monoclinic Ge2STeSe2 (space group Cm) was studied in PET-MAD-S 1.6+D3(BJ) (machine-learned potential), where its E_form equals -0.22 eV atom⁻¹. Within PET-OMat-S (machine-learned potential), monoclinic Cd3Te2Se (space group Cm) is found to have an atomic volume of 34.1 Å³/atom.